Calculated properties

gaseous MoO(NMe2)2⁻, doublet, anion of: bis(dimethylamido)oxomolybdenum; ωB97X-D3(BJ); Mo-O distance: 1.700 Å; shortest Mo-N distance (center to ligand): 2.006 Å; longest Mo-N distance (center to ligand): 2.017 Å; N-Mo-N angle: 114 degrees; smallest N-Mo-O angle: 120 degrees; largest N-Mo-O angle: 124 degrees
the gas-phase reaction MoCl5 + B(OH)(OSiH3)2 → Mo(OB(OSiH3)2)Cl4 + HCl, second reactant: a molecular model of boron's hydroxyl; surface modeled: silica; ωB97X-D3(BJ); Mo-O distance (new bond in the first product): 1.77 Å; Mo-O Mayer bond order (new bond in the first product): 1.15; Hirshfeld charge on the Mo in the first product: 0.74 e; H-Cl distance (new bond in the second product): 1.28 Å; H-Cl Mayer bond order (new bond in the second product): 0.99
gaseous Mo(O)H, name: hydridooxomolybdenum; ωB97X-D3(BJ); Mo-O distance: 1.659 Å; Mo-H distance: 1.744 Å; H-Mo-O angle: 120 degrees
transition state of the gas-phase oxygen transfer MoO3 + CO → MoO2 + CO2, along the triplet reaction path; ωB97X-D3(BJ); Mo-O distance (breaking bond): 2.00 Å; Mo-O Mayer bond order (breaking bond): 0.71; C-O distance (forming bond): 1.95 Å; C-O Mayer bond order (forming bond): 0.23
gaseous MoO, name: molybdenum monoxide; ωB97X-D3(BJ); Mo-O distance: 1.678 Å
gaseous Mo(O)H2⁻, doublet, anion of: dihydridooxomolybdenum; ωB97X-D3(BJ) (remark: a ground state's spin is unsure); Mo-O distance: 1.671 Å; Mo-H distance (center to ligand): 1.786 Å; H-Mo-H angle: 128 degrees; H-Mo-O angle: 116 degrees
gaseous Mo(OH)⁺, quintet, cation of: hydroxomolybdenum; ωB97X-D3(BJ); Mo-O distance: 1.847 Å
gaseous MoOS, name: oxosulfidomolybdenum; ωB97X-D3(BJ); Mo-O distance: 1.665 Å; Mo-S distance: 2.109 Å; O-Mo-S angle: 116 degrees
transition state of the gas-phase oxygen transfer MoO2(acac)2 + CO → MoO(acac)2 + CO2, singlet path; acac: acetylacetonate; ωB97X-D3(BJ) (remark: spin-contaminated); Mo-O distance (breaking bond): 1.81 Å; Mo-O Mayer bond order (breaking bond): 1.25; C-O distance (forming bond): 1.67 Å; C-O Mayer bond order (forming bond): 0.51
transition state of the gas-phase oxygen transfer MoO2Cl2 + CO → MoOCl2 + CO2, along the triplet reaction path; ωB97X-D3(BJ); Mo-O distance (breaking bond): 1.94 Å; Mo-O Mayer bond order (breaking bond): 0.82; C-O distance (forming bond): 1.89 Å; C-O Mayer bond order (forming bond): 0.30
the second intermediate in the aqueous cleavage of the Mo-O bond of MoO2(OH)-OMoO2OH (a cluster model of MoO3) by H2O2 (keeping its O-O bond), 3 further explicit waters, etchant at 1 mol/L, a path on which the metal first binds the new group; at this point: with the bond whole and a new group other than water on the metal; B3LYP-D4/C-PCM; Mo-O distance (bond to the leaving group): 1.900 Å
reaction intermediate for Mo–O bond cleavage by F⁻ in MoO2(OH)-OMoO2OH (MoO3 cluster model) in aqueous solution, 3 further explicit waters, etchant at 1 mol/L, a path on which the metal first binds the new group; at this point: with the bond whole and a new group other than water on the metal; B3LYP-D4/C-PCM; Mo-O distance (bond to the leaving group): 1.894 Å; Mo-F distance (new bond): 1.915 Å; angle between the new bond and the bond to the leaving group: 88 degrees
gaseous MoO2I2; PBE0-D3(BJ); Mo-O distance (centre to ligand): 1.662 Å; Mo-I distance (centre to ligand): 2.599 Å; intrinsic atomic orbital charge on the central Mo: 1.37 e; Bader charge on the central Mo: 2.20 e
gaseous Mo(OMe)4; PBE0-D3(BJ) (remark: a ground state's spin is unsure); Mo-O distance (centre to ligand): 1.856 Å; intrinsic atomic orbital charge on the central Mo: 1.28 e; Bader charge on the central Mo: 2.12 e
gaseous MoO2Cl(NH2)⁻, doublet, anion of: amidochlorodioxomolybdenum; ωB97X-D3(BJ) (remark: a structure keeps a stray imaginary mode); Mo-O distance (center to ligand): 1.711 Å; Mo-Cl distance: 2.385 Å; Mo-N distance: 1.989 Å; Cl-Mo-N angle: 89 degrees; smallest Cl-Mo-O angle: 113 degrees; largest Cl-Mo-O angle: 114 degrees
gaseous MoO2Cl2(SMe2); PBE0-D3(BJ); Mo-O distance (centre to ligand): 1.673 Å; shortest Mo-Cl distance (centre to ligand): 2.279 Å; longest Mo-Cl distance (centre to ligand): 2.333 Å; Mo-S distance (centre to ligand): 2.644 Å; intrinsic atomic orbital charge on the central Mo: 1.53 e; Bader charge on the central Mo: 2.47 e
gaseous MoO2F, name: fluorodioxomolybdenum; ωB97X-D3(BJ); Mo-O distance (center to ligand): 1.671 Å; Mo-F distance: 1.863 Å; F-Mo-O angle: 119 degrees; O-Mo-O angle: 111 degrees
gaseous MoO(NEt2)4; PBE0-D3(BJ); Mo-O distance (centre to ligand): 1.688 Å; shortest Mo-N distance (centre to ligand): 1.956 Å; longest Mo-N distance (centre to ligand): 2.033 Å; intrinsic atomic orbital charge on the central Mo: 1.56 e; Bader charge on the central Mo: 2.48 e
the transition state of the gas-phase oxygen transfer MoO2F2 + CO → MoOF2 + CO2, singlet path; ωB97X-D3(BJ); Mo-O distance (breaking bond): 1.81 Å; Mo-O Mayer bond order (breaking bond): 1.28; C-O distance (forming bond): 1.63 Å; C-O Mayer bond order (forming bond): 0.46
the transition state of the gas-phase ligand exchange MoO2(acac)2 + Si2H6 → MoH(O)2(acac) + CH3C(O)CHC(CH3)OSiH2SiH3, singlet path; acac: acetylacetonate; ωB97X-D3(BJ); Mo-O distance (breaking bond): 2.14 Å; Mo-O Mayer bond order (breaking bond): 0.45; Si-H distance (breaking bond): 1.59 Å; Si-H Mayer bond order (breaking bond): 0.49; Mo-H distance (forming bond): 1.84 Å; Mo-H Mayer bond order (forming bond): 0.44
gaseous MoO2F2; PBE0-D3(BJ); Mo-O distance (centre to ligand): 1.660 Å; Mo-F distance (centre to ligand): 1.838 Å; intrinsic atomic orbital charge on the central Mo: 1.96 e; Bader charge on the central Mo: 2.80 e
gaseous MoO(NH2), name: amidooxomolybdenum; ωB97X-D3(BJ); Mo-O distance: 1.669 Å; Mo-N distance: 1.955 Å; N-Mo-O angle: 132 degrees